Simulation summary

## Lu2SSeH2 (P-3m1)
HSE06 results
calculated direct band gap: 2.809 eV

## RbKCl2 (R-3m)
WC results
calculated direct band gap: 4.928 eV

## PbSiO4 (Cmmm)
revPBE0 results
calculated direct band gap: 2.438 eV

## K3InBr4 (I4/mmm), +2.4% biaxial strain in the (001) plane
evGW@r2SCAN results
calculated direct band gap: 5.005 eV

## VCsOBrCl3 (P1), +1% biaxial strain in the (100) plane
N12-SX results
calculated direct band gap: 2.223 eV

## Cs2Na2HgSb2 (R-3m)
HSE06 results
calculated direct band gap: 1.315 eV
hole effective mass (harmonic mean over directions): 1.300 m₀

## monoclinic As2Se3 (P21/c), -1% uniaxial strain along [001]
LDA results
calculated direct band gap: 1.413 eV
experiment: unstrained As2Se3 (phase not stated): smallest direct gap 2.0 eV (single crystal, 300 K, optical absorption)

## ordered Si0.5Ge0.5 (P3m1)
PBEsol results
calculated direct band gap: 0.408 eV